First-principles data

Calculations on interstitial C in wurtzite AlN (P63mc) (charge +1, spin 1/2, about Cs symmetry, nucleus: Al with 4 N at 1.86 to 1.90 Å, 4.46 Å from the atom with the most spin, mean of 2 alike) with DD-PBE0 on HSE06 geometries (remark: the sign means little, as η is near 1) yield a ²⁷Al quadrupolar coupling constant of -2.53 MHz.
With r2SCAN on HSE06 geometries, we obtain for tin replacing aluminum (Sn_{Al}) in alpha-Al2O3 (R-3c, No. 167) (charge 0, spin 1/2, about C3 symmetry, nucleus: Al with 6 O at 1.82 to 1.99 Å, 3.19 Å from the atom with the most spin, mean of 3 alike) (remark: this charge is never the stable one) a ²⁷Al quadrupolar coupling constant of -3.44 MHz and a net spin within the atom's Voronoi cell of 0.000 electrons.